Task: estimate the HSE06 on r2SCAN geometries result for an O atom (bonded to 1 In, 2 Ga and 1 Zn; 3.37 Å from the defect) at an O vacancy (charge +2; the missing O was bonded to 1 Ga and 2 Zn; nearest metals Ga at 2.0 Å, Ga at 3.0 Å, Zn at 3.0 Å, Zn at 3.0 Å and Ga at 3.1 Å) in amorphous InGaZnO4 (cooled at 270 K/ps) (remark: such values missed their lab check; a learned potential made the glass; includes a lasting rearrangement of the glass).
Answer: ¹⁷O QCC (C_Q) -1.27 MHz